1. NbWMo2Si8 (space group No. 123), neutral Nb-site vacancy (VNb), 48-atom host supercell, chemical potentials taken from the elemental phases: PET-MAD-S 1.6 (machine-learned potential) energy of formation 4.68 eV